Computed values

Hf8Tl3Pb3B4Bi2 in P-6m2, #187, pair: Bi Pb
functional: PET-MAD, in a cluster expansion on structures that the potential relaxed and DFT didn't
ordering energy by a learned potential's cluster expansion: 0.0 meV per atom

TaAu2 in I4/mmm
functional: PET-MAD, in a cluster expansion on structures that the potential relaxed and DFT didn't
ordering energy by a learned potential's cluster expansion: 87 meV per atom